bare copper(111), reaction [C2H5O]* + RuCp2 → C5H5* + [C2H5O]Ru(C5H5) (RuCp2 = bis(cyclopentadienyl)ruthenium) at a full inhibitor layer of ethanol (bound by EtOH → C2H5O* + ½ H2; 4.7 per nm²), cell footprint 1.48 nm², gas pressure set to 10 Pa by transition-state theory on r2SCAN+rVV10 (remark: not checked against measurements; a lower path may exist; an inhibitor lifts off the surface, over an unknown barrier; from a constrained structure, not a true saddle; the true top may be higher; with estimated vibrations) => log10(r_net / s⁻¹) per site at 150 °C, competing reactions neglected -28.7, log10(r_net / s⁻¹) per site at 250 °C, competing reactions neglected -23.2, log10(r_net / s⁻¹) per site at 350 °C, competing reactions neglected -19.4
a-Si3N4 with 4.3 NH2/nm² and 4.3 NH/nm², reaction C11H19O2* + H* → Hthd at a full inhibitor layer of 2,2,6,6-tetramethyl-3,5-heptanedione (enol) (bound by Hthd + NH2* → C11H19O2* + NH3; 1.7 per nm²), surface cell area 1.16 nm² by transition-state theory on rev-vdW-DF2//r2SCAN+rVV10 (remark: r2SCAN+rVV10 missed its lab check on layers' densities and losses; its edge-sharing tetrahedra may be unusually reactive; no saddle was found; one patch of a glass that a learned potential made; the slab has a lower form) => log10(r_net / s⁻¹) per site at 150 °C, competing reactions neglected -22.7, log10(r_net / s⁻¹) per site at 250 °C, competing reactions neglected -14.8, log10(r_net / s⁻¹) per site at 350 °C, competing reactions neglected -9.4, log10(r_net / s⁻¹) per site at 450 °C, competing reactions neglected -5.6
amorphous SiO2 surface bearing 4.1 OH groups per nm², reaction [C2H3O2]* + Ru(EtCp)(dmpd) → dmpd* + [C2H3O2]Ru(EtCp)* (Ru(EtCp)(dmpd) = (2,4-dimethylpentadienyl)(ethylcyclopentadienyl)ruthenium) at a full inhibitor layer of acetic acid (bound by AcOH + OH* → C2H3O2* + H2O; 3.4 per nm²), cell footprint 1.45 nm², gas pressure set to 10 Pa by transition-state theory on optB88-vdW//r2SCAN+rVV10 (remark: not checked against measurements; a higher saddle may lie on the way; crowded by its periodic images; from a constrained structure, not a true saddle; one patch of a glass that a learned potential made; the slab has a lower form; with estimated vibrations) => log10(r_net / s⁻¹) per site at 150 °C, competing reactions neglected -24.5, log10(r_net / s⁻¹) per site at 250 °C, competing reactions neglected -20.2, log10(r_net / s⁻¹) per site at 350 °C, competing reactions neglected -17.2
amorphous HfO2 surface bearing 6.7 OH groups per nm², reaction HfCl4 → HfCl3* + Cl* at a full inhibitor layer of benzenethiol (bound by PhSH + OH* → C6H5S* + H2O; 4.2 per nm²), less one molecule per cell,, cell footprint 1.19 nm², gas pressure set to 10 Pa by transition-state theory on optB88-vdW//r2SCAN+rVV10 (remark: not checked against measurements; one patch of a glass that a learned potential made; the product can fall back, so it assumes a further step that takes 1 s; the top may be a constrained point on the way into the layer; with estimated vibrations) => log10(r_net / s⁻¹) per site at 150 °C, competing reactions neglected -8.7, log10(r_net / s⁻¹) per site at 250 °C, competing reactions neglected -9.5, log10(r_net / s⁻¹) per site at 350 °C, competing reactions neglected -10.1
amorphous Al2O3 surface bearing 7.2 OH groups per nm², reaction [C5HF6O2]* + MoCl5 → Cl* + [C5HF6O2]MoCl4 at a full inhibitor layer of hexafluoroacetylacetone (enol) (bound by Hhfac + OH* → C5HO2F6* + H2O; 2.7 per nm²), less one molecule per cell,, cell footprint 1.11 nm², gas pressure set to 10 Pa by transition-state theory on HSE06-D3(BJ)//r2SCAN+rVV10 (remark: not checked against measurements; from a constrained structure, not a true saddle; one patch of a glass that a learned potential made; the separated products may be too high; the slab has a lower form; the true top may be higher; with estimated vibrations) => log10(r_net / s⁻¹) per site at 250 °C, competing reactions neglected -7.4, log10(r_net / s⁻¹) per site at 400 °C, competing reactions neglected -6.0, log10(r_net / s⁻¹) per site at 550 °C, competing reactions neglected -5.1
bare Ru(0001), reaction C6H17N2Si* + H2 → SiMe2(NMe2)2 + H* at a full inhibitor layer of bis(dimethylamino)dimethylsilane (bound by SiMe2(NMe2)2 → SiC6H17N2* + ½ H2; 1.9 per nm²), 1.57 nm² cell, gas at 10 Pa by transition-state theory on rev-vdW-DF2//r2SCAN+rVV10 (remark: r2SCAN+rVV10 missed its lab check on layers' densities and losses; the loss may only thin the layer; the reference surface relaxed to a lower form) => log10(r_net / s⁻¹) per site at 150 °C, competing reactions neglected -0.9, log10(r_net / s⁻¹) per site at 250 °C, competing reactions neglected -0.1, log10(r_net / s⁻¹) per site at 350 °C, competing reactions neglected 0.4, log10(r_net / s⁻¹) per site at 450 °C, competing reactions neglected 0.9
bare Mo(110), reaction Mo(NtBu)2(NMe2)2 → Mo(NtBu)(NMe2)2* + NtBu* (Mo(NtBu)2(NMe2)2 = bis(tert-butylimido)bis(dimethylamido)molybdenum) at a full inhibitor layer of aniline (bound by aniline → C6H6N* + ½ H2; 2.6 per nm²), 1.54 nm² cell, gas at 10 Pa by transition-state theory on r2SCAN+rVV10 (remark: not checked against measurements; from a constrained structure, not a true saddle; its electronic state is in doubt; the final products' energy is unknown; with estimated vibrations) => log10(r_net / s⁻¹) per site at 150 °C, competing reactions neglected -81.9, log10(r_net / s⁻¹) per site at 250 °C, competing reactions neglected -67.4, log10(r_net / s⁻¹) per site at 350 °C, competing reactions neglected -57.6
bare tungsten(110), reaction C2H5S* → C2H5* + S* at a full inhibitor layer of diethyl sulfide (bound by Et2S → C2H5S* + C2H5*; 2.7 per nm²), surface cell area 1.48 nm² by transition-state theory on rev-vdW-DF2//r2SCAN+rVV10 (remark: r2SCAN+rVV10 missed its lab check on layers' densities and losses; the loss may only thin the layer; the product can fall back, so it assumes a further step that takes 1 s; the products may lie far above their lowest places) => log10(r_net / s⁻¹) per site at 150 °C, competing reactions neglected 9.4, log10(r_net / s⁻¹) per site at 250 °C, competing reactions neglected 7.6, log10(r_net / s⁻¹) per site at 350 °C, competing reactions neglected 6.4, log10(r_net / s⁻¹) per site at 450 °C, competing reactions neglected 5.5